| compound | space group | system | functional | remark | result | lab value |
|---|---|---|---|---|---|---|
| Sc4PtPd2Zn | R-3m | substitutional tantalum impurity at the scandium site (14-fold site), 1 in 16 | r²SCAN | - | substitution energy 2.00 eV | - |
| wurtzite CdO | P63mc | - | PBEsol | - | formation enthalpy -1.02 eV atom⁻¹ | CdO (monteponite, Fm-3m): formation enthalpy -61.7 kcal/mol (298 K) |
| pentatantalum trisilicide | Fmmm | substitutional gold impurity at the tantalum site (site 1 of 3), 1 in 20 | optPBE-vdW | doubtful: it includes the strain energy of another functional's geometry | substitution energy 2.30 eV | - |
| Fe2GaSi | P4/mmm | - | PBEsol | doubtful | spin polarisation near the Fermi level -9.40 % | - |
| PdAl(110) surface | P213 | 10.3 Å film | MACE-MPA-0 (machine-learned potential) | - | surface energy 1.58 J m-2 | - |
| MnFePt2Ni4 | C2/m | Zn substituting for Fe, 1 in 4 | SevenNet-l3i5 (machine-learned potential) | - | substitution energy -0.43 eV | - |
| La3Pt2NiSn3 | - | (10-10) film, about 13 Å thick (on the ordered crystal's own axes), with Y for the outermost La | HSE06 | - | theoretical band-gap energy 0.00 eV | - |
| Zr3Se2Te4 | P-3m1 | neutral zirconium vacancy (next to 6 Se), 36-atom cell | rVV10 | - | electronic DOS in a window of about ±0.4 eV centered on the Fermi energy 0.468 states/eV per atom | - |
| aluminium tetraoxycarbide | Cmc21 | substitutional niobium impurity at the aluminum site (site 3 of 3), 6.25% Nb | PBEsol | doubtful: differences from other cells or methods may come from unequal k-meshes, smearings or other settings | maximum spin magnetic moment on a single atom 0.782 μB | - |
| TiGeTe4 | Cmc21 | sheet, 1 layer | r2SCAN+D3(BJ) | - | theoretical minimum direct band gap 0.660 eV | - |
| Sn2PtS5Se | Cm | - | r2SCAN+D3(BJ) | - | unit-cell parameter a 18.86 Å; unit-cell edge length b 3.659 Å; c 5.794 Å; ρ 5.582 g/cm^3; average distance from each atom to its closest neighbor 2.470 Å; lattice parameter β (conventional cell) 90.60 ° | - |
| Ta2MoN3(11-20) surface | P-6m2 | 5.8 Å film | HISS | - | work function Φ 4.69 eV | - |